First-principles data

Formula	Space group	Case	Method	Remark	Result
cubic gallium nitride	F-43m	under uniaxial tension along [100], all other stress components relaxed	DFT-r2SCAN	-	volume strain ε$_V$ in tension at ε = 1% 0.3 %; volume strain ε$_V$ in tension at ε = 2.5% 0.8 %; volume strain ε$_V$ in tension at ε = 5% 1.6 %; volume strain ε$_V$ in tension at ε = 7.5% 2.6 %; volume strain ε$_V$ in tension at ε = 10% 3.6 %; volume strain ε$_V$ in tension at ε = 12.5% 4.7 %
hexagonal tungsten disulfide	P6$_3$/mmc	2H, tensile loading ∥ [2-1-10], uniaxial stress state	r2SCAN+rVV10	-	volume strain ε$_V$ in tension at ε = 15% 6.9 %
tetragonal iridium oxide	P4$_2$/mnm	rutile-type, (010)[001] shear, all other stress components relaxed	DFT-r2SCAN	run without spin, though a magnetic state lies lower at the highest stress; past the peak, where the crystal may have given way	ΔV/V$_0$ at shear strain γ = 42.9% -4.2 %
cubic niobium nitride	Fm-3m	[100] compression with full transverse and shear relaxation	DFT-r2SCAN	in r2SCAN the structure is unstable, or nearly so, even before it's strained	(V − V$_0$)/V$_0$ at 23% strain in compression -4.4 %; (V − V$_0$)/V$_0$ at 23.5% strain in compression -3.7 %; (V − V$_0$)/V$_0$ at 24% strain in compression -2.0 %; (V − V$_0$)/V$_0$ at 24.9% strain in compression 0.4 %; (V − V$_0$)/V$_0$ at 26% strain in compression 3.0 %; (V − V$_0$)/V$_0$ at 26.5% strain in compression 6.0 %
cubic titanium nitride	Fm-3m	fully relaxed (111)[11-2] shear deformation	DFT-r2SCAN	past the first instability in r2SCAN	ΔV/V$_0$ at shear strain γ = 38.5% 12.0 %; ΔV/V$_0$ at shear strain γ = 42% 14.3 %; ΔV/V$_0$ at shear strain γ = 45.5% 16.7 %; ΔV/V$_0$ at shear strain γ = 49% 19.4 %; ΔV/V$_0$ at shear strain γ = 52.5% 22.2 %
cubic iron	Im-3m	fully relaxed (112)[11-1] shear deformation	DFT-PBEsol	-	ΔV/V$_0$ at shear strain γ = 21% 2.5 %
cubic zirconium nitride	Fm-3m	fully relaxed (111)[-1-12] shear deformation	DFT-r2SCAN	-	ΔV/V$_0$ at shear strain γ = 1.4% 0.0 %; ΔV/V$_0$ at shear strain γ = 3.5% 0.1 %; ΔV/V$_0$ at shear strain γ = 7% 0.3 %; ΔV/V$_0$ at shear strain γ = 10.5% 0.7 %; ΔV/V$_0$ at shear strain γ = 14% 1.3 %; ΔV/V$_0$ at shear strain γ = 17.5% 2.0 %
cubic gallium antimonide	F-43m	uniaxial tension along [111] superimposed on a constant hydrostatic pressure of 4 GPa, other stress components relaxed, stress and strain relative to the hydrostatic state	DFT-r2SCAN	-	volume strain ε$_V$ in tension at ε = 1% 0.6 %; volume strain ε$_V$ in tension at ε = 2.5% 1.4 %; volume strain ε$_V$ in tension at ε = 5% 2.9 %; volume strain ε$_V$ in tension at ε = 7.5% 4.5 %; volume strain ε$_V$ in tension at ε = 10% 6.1 %; volume strain ε$_V$ in tension at ε = 12.5% 7.8 %
W	Im-3m	ordered alloy with Ag on 1 of 16 W sites, neutral W15Ag cell of symmetry Pm-3m, in tension along [100], other stresses relaxed	DFT-r2SCAN	-	volume strain ε$_V$ in tension at ε = 15% 4.0 %; volume strain ε$_V$ in tension at ε = 16.3% 4.1 %; volume strain ε$_V$ in tension at ε = 17.5% 4.2 %; volume strain ε$_V$ in tension at ε = 18.1% 4.0 %; volume strain ε$_V$ in tension at ε = 18.8% 3.9 %; volume strain ε$_V$ in tension at ε = 20% 3.5 %
cubic tantalum	Im-3m	fully relaxed (123)[-1-11] shear deformation	DFT-r2SCAN	past the first instability in r2SCAN	ΔV/V$_0$ at shear strain γ = 17.5% 0.8 %; ΔV/V$_0$ at shear strain γ = 19.8% 1.0 %; ΔV/V$_0$ at shear strain γ = 21% 1.1 %; ΔV/V$_0$ at shear strain γ = 22.8% 1.2 %; ΔV/V$_0$ at shear strain γ = 24.5% 1.4 %
cubic BeCu	Pm-3m	under uniaxial tension along [111], all other stress components relaxed	DFT-r2SCAN	-	volume strain ε$_V$ in tension at ε = 1% 0.7 %; volume strain ε$_V$ in tension at ε = 2.5% 1.7 %; volume strain ε$_V$ in tension at ε = 5% 3.3 %; volume strain ε$_V$ in tension at ε = 7.5% 4.9 %; volume strain ε$_V$ in tension at ε = 10% 6.3 %
tetragonal barium titanate	P4mm	tetragonal perovskite structure, shear on the (010) plane in the [101] direction, all other stress components relaxed	DFT-r2SCAN	in r2SCAN the structure is unstable, or nearly so, even before it's strained; the structure may change to another form before the highest stress	ΔV/V$_0$ at shear strain γ = 15.8% 6.6 %; ΔV/V$_0$ at shear strain γ = 17.5% 8.1 %; ΔV/V$_0$ at shear strain γ = 19.2% 10.0 %; ΔV/V$_0$ at shear strain γ = 21% 11.6 %; ΔV/V$_0$ at shear strain γ = 24.5% 14.2 %; ΔV/V$_0$ at shear strain γ = 28% 16.1 %
VN	Fm-3m	in tension along [111], other stresses relaxed	DFT-r2SCAN	in r2SCAN the structure is unstable, or nearly so, even before it's strained	volume strain ε$_V$ in tension at ε = 30% 11.5 %; volume strain ε$_V$ in tension at ε = 32.5% 12.6 %; volume strain ε$_V$ in tension at ε = 35% 14.2 %; volume strain ε$_V$ in tension at ε = 37.5% 15.9 %; volume strain ε$_V$ in tension at ε = 40% 17.4 %; volume strain ε$_V$ in tension at ε = 42.5% 19.1 %
cubic cobalt disilicide	Fm-3m	fluorite structure, (110)[001] shear, other stress components relaxed	DFT-r2SCAN	-	ΔV/V$_0$ at shear strain γ = 1.4% 0.0 %; ΔV/V$_0$ at shear strain γ = 3.5% 0.0 %; ΔV/V$_0$ at shear strain γ = 7% 0.1 %; ΔV/V$_0$ at shear strain γ = 10.5% 0.2 %
cubic zirconium carbide	Fm-3m	under uniaxial tension along [111], all other stress components relaxed	DFT-r2SCAN	-	volume strain ε$_V$ in tension at ε = 1% 0.6 %; volume strain ε$_V$ in tension at ε = 2.5% 1.5 %; volume strain ε$_V$ in tension at ε = 5% 3.1 %; volume strain ε$_V$ in tension at ε = 7.5% 4.8 %; volume strain ε$_V$ in tension at ε = 10% 6.5 %; volume strain ε$_V$ in tension at ε = 12.5% 8.3 %
germanium	Fd-3m	ordered alloy with Bi on 1 of 16 Ge sites, neutral Ge$_{15}$Bi supercell, space group F-43m, uniaxial tension along [111], all other stress components relaxed	DFT-r2SCAN	the structure may change to another form before the highest stress	volume strain ε$_V$ in tension at ε = 12.5% 9.1 %; volume strain ε$_V$ in tension at ε = 15% 10.3 %; volume strain ε$_V$ in tension at ε = 17.5% 12.3 %; volume strain ε$_V$ in tension at ε = 18.8% 13.2 %; volume strain ε$_V$ in tension at ε = 20% 14.5 %